We ran PBE phonon scattering with HSE06-matched bands in an energy-diffusion equation on 1.12 µm of Al2Ga2As3Sb, doped to 1e15 cm⁻³ and found that its electron drift velocity under breakdown conditions is 0.491 10⁷ cm/s.